Cd3BeS4 in I-42m, tetragonal, Br at the S position
functional: a hydrogen-like model (on r2SCAN's band mass)
remark: a hydrogen-like estimate
Br's donor level below the conduction-band bottom: 0.04 eV
defect's deepest level, from the nearer band edge: 0.04 eV